DFT results

Tb3WO6(BO3) in P63, nitrogen substituting for oxygen, 6c position, (x, y, z) = (0.13, 0.62, 0.22), growth chemical potentials minimizing the defect's E_form | r2SCAN with HSE06 band edges | ΔHf (EF = E_VBM + Eg/2): 2.25 eV